When w-BeO:Zn with Zn at 4.17% of cation sites (zero stress, one Be46Zn2O48 special quasirandom structure (SQS), single-domain) is calculated with r²SCAN (remark: not checked against measurements), the elastic modulus C11 is 438 GPa, the elastic modulus C12 is 126 GPa, the elastic modulus C13 is 93 GPa, the elastic modulus C33 is 475 GPa and the elastic modulus C44 is 138 GPa.

We ran r2SCAN + Boltzmann transport with a constant mean free path on NaTl (space group P63/mmc) (r2SCAN structure) (remark: this method missed its lab check; so anisotropic that a polycrystal's value can lie far from the mean) and found that its ordinary low-field Hall coefficient R_H for B ∥ a at 295 K (negative for electrons) is -103 ×10⁻¹⁰ m³/C, its initial slope dρ_H/dB of the ordinary Hall resistivity at 295 K for B ∥ c (negative if electron-like) is -18.6 ×10⁻¹⁰ m³/C and its 295 K ordinary Hall coeff. (low field, avg. over directions, − for electrons, + for holes) is -74.5 ×10⁻¹⁰ m³/C.

When the gas-phase dissociation Rh(Me-amd)(CO)⁺ → Rh(Me-amd) + CO⁺ (Me-amd: N,N'-dimethylacetamidinato) is calculated with ωB97M-V//ωB97X-D3(BJ) (remark: not checked against measurements; a ground state's spin is unsure), the E_diss at 0 K is 9.54 eV.

When the surface reaction TiCl4* + AlH2* → AlH2Cl* + TiCl3* on the Al-terminated γ-TiAl(110) surface is calculated with harmonic transition-state theory on rev-vdW-DF2 (remark: this method missed its lab check on barriers; a bond is so stretched that an adsorbate may be little more than its pieces), the log10 of the reverse reaction rate per site in s⁻¹ at unit coverages and 300 °C is 8.8.

We ran r2SCAN+rVV10 on an O atom (bonded to H and O) of intact adsorbed H2O2 on adsorbate-free Cu (111) facet (coverage 1.14 × 10¹⁴ cm⁻²) (remark: at best metastable, as a reacted form is lower) and found that its d(O–H) is 0.98 angstrom, its length of the O–O bond is 1.46 angstrom and its height h above the top non-H atom of the adsorbate-free slab is 2.9 angstrom.

When the gas-phase dissociation GaCl(OH2) → Ga(OH2) + Cl is calculated with ωB97M-V//ωB97X-D3(BJ) (remark: not checked against measurements), the D_0 is 4.87 eV.

When the reaction 2 RuCp2(g) + 3 SiH4(g) → Ru2Si3(s) + 10 C2H2(g) + 6 H2(g) is calculated with RPBE//rev-vdW-DF2 (remark: this method missed its lab check, putting depositions too far uphill), the ΔE_elec of reaction is 16.39 eV, the Gibbs free energy of reaction at 200 °C and 1 bar partial pressure of each gas is 7.21 eV, the Gibbs free energy of reaction at 300 °C and 1 bar partial pressure of each gas is 5.51 eV and the Gibbs free energy of reaction at 400 °C and 1 bar partial pressure of each gas is 3.79 eV.

We ran transition-state theory on HSE06-D3(BJ)//r2SCAN+rVV10 on aniline adsorbed on wurtzite CoO(0001) with 5.7 bridging OH per nm² (a model of cobalt's native oxide) (1.40 nm² cell) (remark: not checked against measurements; includes a rearrangement of the surface) and found that its Arrhenius activation energy for molecular desorption (250 °C) is 1.39 eV, its log10 of the rate constant for non-dissociative desorption in s⁻¹ at 150 °C is 1.4, its log10 of the rate constant for non-dissociative desorption in s⁻¹ at 250 °C is 4.6, its log10 of the rate constant for non-dissociative desorption in s⁻¹ at 350 °C is 6.7 and its log10 of the rate constant for non-dissociative desorption in s⁻¹ at 450 °C is 8.3.

When a free-standing (101) film of 8 cation layers cut from polar orthorhombic (Pca21) ZrO2 (polar axis c, bare) is calculated with r2SCAN+rVV10 (remark: this method missed its lab check; it may have no barrier to the lower form; only metastable), the relaxation of the metal-layer spacing d_7,8 compared with the bulk crystal (first layer on the positive side of the polarization) is -12.2 %.

When an O atom (bonded to 4 In; 3.72 Å from the defect) at an O vacancy (charge 0; the missing O was bonded to 2 In, 1 Ga and 1 Zn; nearest metals In at 1.6 Å, In at 2.0 Å, Zn at 2.5 Å, Ga at 2.8 Å and Zn at 3.6 Å) in amorphous 5:1:3 indium-gallium-zinc oxide is calculated with LAK on r2SCAN geometries (remark: such values missed their lab check; a learned potential made the glass; the sign means little, as η is near 1), the ¹⁷O NMR quadrupolar coupling parameter C_Q is -2.18 MHz.

We ran r2SCAN+rVV10 on the Hf_Mo-V_Te defect pair in a free-standing 2H-MoTe2 monolayer and found that its equilibrium charge state at midgap is -1 e.

We ran scalar-relativistic r2SCAN on a free pair of neutral sulfur and indium atoms (spin treatment: unrestricted, state: lowest found) and found that its ⟨S²⟩(R = 1.3 Å) is 0.76, its ⟨S²⟩(R = 1.4 Å) is 0.76, its ⟨S²⟩(R = 1.5 Å) is 0.76, its ⟨S²⟩(R = 1.6 Å) is 0.76, its ⟨S²⟩(R = 1.8 Å) is 0.76 and its ⟨S²⟩(R = 2 Å) is 0.76.

When the reaction Mo(CO)6 → Mo(CO)5* + CO* at a full inhibitor layer of methanethiol (bound by MeSH → CH3S* + ½ H2; 7.8 per nm²), less one molecule per cell, on bare (110) face of molybdenum (1.54 nm² supercell) is calculated with r2SCAN+rVV10 (remark: not checked against measurements; other bonds change too; the inhibitors move aside, over an unknown barrier), the reaction energy from the separated reactants to the adsorbed products is -0.49 eV.

When the acid dissociation [Rh(OH)2(H2O)4]⁺ ⇌ [Rh(OH)3(H2O)3] + H⁺ in water is calculated with r2SCAN-D4/SMD//B3LYP-D4 with 12 explicit outer waters (remark: the same calculation in ωB97M-V/SMD missed its lab check; the method's mean absolute error on like measurements is 2.6 log units), the acidity constant pK_a at 25 °C is 3.3.

We ran r²SCAN on an O atom (bonded to 2 In and 1 Zn; 2.87 Å from the defect) at an O vacancy holding one H (charge +1; as H on metal; the missing O was bonded to 2 In and 1 Ga; nearest metals In at 2.0 Å, In at 2.2 Å, Ga at 2.9 Å, Ga at 3.1 Å and Zn at 3.2 Å) in low-density amorphous InGaZnO4 (5.53 g/cm³) (remark: such values missed their lab check; a learned potential made the glass) and found that its ¹⁷O NMR quadrupolar coupling parameter C_Q is 5.75 MHz and its η (EFG) is 0.25.

When the band of the scissor of CH2 bonded to C and N (mixed with the antisymmetric deformation of CH3 bonded to C; one mode per cell) at the reacting site after the step Si-H* + Hf(NEtMe)4 → Si-NEtMe* + HfH(NEtMe)3 on Si(100)-(2×1), with one H on each dimer atom (1.2 nm² cell) is calculated with PBEsol (remark: not checked against measurements; the product may have lower forms), the IR band intensity per simulation cell (electric field along the surface normal) is 0.4 km/mol.

We ran CCSD(T)//ωB97X-D3(BJ) on the gas-phase dissociative ionization e⁻ + SnMe2(OH) → SnMe(OH)⁺ + CH3 + 2 e⁻ (remark: not checked against measurements) and found that its thermochemical onset at 0 K is 9.53 eV.

We ran PBEsol ΔSCF on r2SCAN+rVV10 geometries on a Cl atom (in CH3Cl2Si; bonded to Si, and to Al of the surface) of reacted SiMeCl3 (split into CH3Cl2Si (on Al and O) and Cl (on Al)) on clean α-Al2O3(0001) slab (coverage 0.73 × 10¹⁴ cm⁻²) (remark: not checked against measurements; other products may be lower) and found that its core-level Cl 2p3/2 binding-energy shift (relative to Cl bonded to Si in gaseous SiMeCl3) is -0.68 eV.

We ran HSE06-D3(BJ)//r2SCAN+rVV10 on an inhibitor layer of octylphosphonic acid (bound by OctPO3H2 + NH2* → PC8H18O3* + NH3) on amorphous Si3N4 with 4.3 NH2 and 4.3 NH per nm² (1.16 nm² cell) (remark: r2SCAN+rVV10 missed its lab check on layers' densities and losses; one patch of a glass that a learned potential made; the slab has a lower form) and found that its full-layer coverage, until sites run out or further molecules gain over 1.0 eV less than the first is 4.3 molecules per nm².

We ran HSE06 ΔSCF on r2SCAN+rVV10 geometries on a Si atom (in a molecule with no bond to the surface; bonded to 3 C and Cl) of intact adsorbed SiMe3Cl on amorphous SiO2 with 4.1 OH groups/nm² (coverage 0.69 × 10¹⁴ cm⁻²) (remark: its lab check passed, but had no case like this; one small patch, and a learned potential made the glass; the surface is metastable, as it has a lower form) and found that its Si 2p3/2 core-electron binding energy (CEBE) from the adsorbate-free substrate's vacuum level on a scale anchored to one measured line is 106.81 eV and its Si 2p3/2 CLS relative to the substrate component is -2.11 eV.

When the gas-phase dissociation MgH(tBu) → MgH + tBu is calculated with r2SCAN-D4//ωB97X-D3(BJ) (remark: not checked against measurements), the D_0 is 1.67 eV.

When the aqueous acid–base equilibrium [VOF3(HF)(H2O)] ⇌ H⁺ + [VOF4(H2O)]⁻ is calculated with ωB97M-V/C-PCM//B3LYP-D4 with no outer waters and a literature proton hydration energy (remark: the same calculation in ωB97M-V/SMD missed its lab check), the acidity constant pK_a at 25 °C is -12.0.

We ran r2SCAN+rVV10 on Si-doped anatase TiO2 (1 Si replacing Ti per 8 f.u.) (epitaxial (101) film, 0% in-plane biaxial strain, P-42m symmetry) (remark: not checked against measurements) and found that its O contribution to the valence band maximum is 0.95, its Ti contribution to the valence band maximum is 0.05 and its Ti character of the CBM is 0.98.

When Ta substitution for Co at the Σ11 (113)[1-10] symmetric tilt GB in fluorite CoSi2 (Γ = 1/0.94 atoms/nm²) is calculated with RPBE (remark: not checked against measurements; the fracture surfaces are metastable), the Rice-Wang strengthening energy per solute atom (positive = strengthening, negative = embrittling), solute in its most stable site on either fracture surface is -0.69 eV.

We ran PBE0-D3(BJ) on the gas-phase reaction Rh(thd)(C2H4)2 → Rh(thd)(C2H4) + C2H4 (thd: 2,2,6,6-tetramethyl-3,5-heptanedionato) (remark: not checked against measurements) and found that its bond dissociation enthalpy at 298 K is 176.7 kJ/mol and its reaction entropy at 298 K and 1 bar is 181 J/(mol K).

When yttrium-doped HfO2 in the polar Pca2_1 phase, Y on 12.5% of cation sites with compensating V_O on 3.12% of O sites ((111) film, 0% biaxial strain, Hf28Y4O62 SQS cell, single domain, axis 1 = long axis, axis 3 ∥ P (fluorite reference)) is calculated with r²SCAN (remark: not checked against measurements), the piezoelectric coefficient e33 is -0.61 C/m², the piezoelectric coefficient e31 is -0.56 C/m², the piezoelectric coefficient e32 is -0.98 C/m², the piezoelectric coefficient e15 is 0.10 C/m² and the piezoelectric coefficient e24 is 0.64 C/m².

We ran PBEsol on CaAg2 (space group Imma) (r2SCAN structure, axes a < b < c) and found that its Sharvin conductance per unit area through the (111) plane is 0.530 ×10¹⁵ S/m².

When the gas-phase ligand exchange AlCl3 + SiH2I2 → AlCl2I + SiH2ClI is calculated with ωB97M-V//ωB97X-D3(BJ) (remark: not checked against measurements), the enthalpy of reaction at 298 K is -2.0 kJ/mol, the reaction Gibbs energy Δ_rG at 100 °C and 1 bar is -7.8 kJ/mol, the reaction Gibbs energy Δ_rG at 200 °C and 1 bar is -9.3 kJ/mol, the reaction Gibbs energy Δ_rG at 300 °C and 1 bar is -10.9 kJ/mol and the reaction Gibbs energy Δ_rG at 400 °C and 1 bar is -12.4 kJ/mol.

We ran RPBE//rev-vdW-DF2 on the surface reaction Me-amd(ads) + HCOOH(ads) → HMe-amd(ads) + HCOO(ads) on Ni(111) (HMe-amd: N,N'-dimethylacetamidine, Me-amd: N,N'-dimethylacetamidinate) and found that its activation barrier with respect to the separately adsorbed reactants is 0.73 eV.

We ran transition-state theory on r2SCAN+rVV10 on the reaction Si-O + H2O → Si-OH + H-O of one molecule with one Si-O bond in p-OSG (SiCOH) with 2 CH3 per 3 Si (cell composition Si27C18O45H54) (single reaction site picked for a low TS: breaking bond 1.61 Å, first shell of attacked Si 4 O, first shell of leaving O 2 Si, angle at leaving atom 148°) (remark: not checked against measurements; the glass is a bond-switching model; no tunnelling or back reaction) and found that its base-10 logarithm of the ZPE-inclusive rate prefactor in s⁻¹ at 900 °C is 11.8.

When a substrate-free layer, 0.6 nm thick, parallel to the (001) plane of PtSi (space group Pnma) (8 atomic planes, both surfaces ending in Si 0.66 Å above the adjacent Pt plane as cut) is calculated with PBEsol on rescaled r2SCAN geometries, the density of states at the Fermi level is 0.460 states/(eV atom).

When the gas-phase reaction InMe3(OH2) → InMe3 + H2O is calculated with a collision-limit estimate on ωB97M(2)//PBE0-D3(BJ) (remark: not checked against measurements; at the collision or kT/h limit), the log10 k_∞ (s⁻¹), upper bound, 400 °C is 13.1.